Calculated properties

We ran transition-state theory on HSE06-D3(BJ)//r2SCAN+rVV10 on the reaction O-H* + Si(nPr)Cl3 → O-Si(nPr)Cl2* + HCl (Si(nPr)Cl3 = trichloro(propyl)silane) on a-SiO2 (4.1 OH/nm²) (1.45 nm² slab cell, gas phase at 10 Pa) (remark: r2SCAN+rVV10 missed its lab check on sticking probabilities; one patch of a glass that a learned potential made; the slab has a lower form) and found that its log10 of the net rate per site in s⁻¹ at 150 °C, for this reaction in the absence of competing ones is -7.9, its log10 of the net rate per site in s⁻¹ at 250 °C, for this reaction in the absence of competing ones is -6.8, its log10 of the net rate per site in s⁻¹ at 350 °C, for this reaction in the absence of competing ones is -6.1 and its log10 of the net rate per site in s⁻¹ at 450 °C, for this reaction in the absence of competing ones is -5.5.